r2SCAN+rVV10 predicts that a free-standing (110) film of 4 cation layers cut from α-PbO2-type (Pbcn) TiO2 (indexed on a 4.5 × 5.5 × 4.9 Å cell, with 3 H2O taken up on each face per 35 Å² cell) (remark: not checked against measurements; some molecules are loosely bound and turn easily; sensitive to the arrangement of H) has a mean cation–O bond length for 3-coordinate O on the lower-vacuum-level side of 1.97 Å, an average Bader charge of 3-fold cation-coordinated oxygen at the lower-vacuum-level surface of -1.18 e, an average cation–OH bond length for OH coordinated to 1 cation on the lower-vacuum-level face of 1.84 Å, a mean QTAIM charge of OH bonded to 1 cation at the surface with the lower vacuum energy level of -0.55 e, a mean d(cation–OH) for OH bonded to 2 cations on the face with lower E_vac of 2.04 Å and a ⟨q_Bader⟩ for OH coordinated by 2 cations on the lower-E_vac surface of -0.61 e.

r2SCAN+rVV10 predicts that a free-standing (112) film of 8 cation layers cut from tetragonal (P42/nmc) HfO2 (indexed on a 3.6 × 3.6 × 5.2 Å cell, with 3 × (O replaced by 2 F) on each face per 36 Å² cell) (remark: not checked against measurements; it may have no barrier to the lower form; only metastable) has a mean cation–O bond length for 3-coordinate O on the lower-vacuum-level side of 2.03 Å and an average Bader charge of 3-fold cation-coordinated oxygen at the lower-vacuum-level surface of -1.28 e.